DFT results

When MoRu3Ga2 (P-3m1) is calculated with r²SCAN, the net magnetic moment μ is 0.00 μB/atom.
We ran GGA-PBE on Sr2GeSe4 (Ama2) and found that its net magnetic moment μ is 0.00 μB/atom.
When kermesite (Sb2OS2) (P-1) is calculated with GGA-PBE, the net magnetic moment μ is 0.00 μB/atom.
We ran r²SCAN on Ca4La2Au2Cd (#71) and found that its net magnetic moment μ is 0.00 μB/atom.
When P3N5H4Br6 (#8) is calculated with r2SCAN+D4, the net magnetic moment μ is 0.00 μB/atom.
When LiCoCr4O8 (#216) is calculated with r2SCAN+U (remark: the magnetic order is undecided), the net magnetic moment μ is 0.14 μB/atom.
We ran r²SCAN on HfNi2Al5 (#139) and found that its net magnetic moment μ is 0.00 μB/atom.
We ran r²SCAN on Co3FeS4 (P-42m) (remark: the magnetic order is undecided) and found that its net magnetic moment μ is 0.00 μB/atom.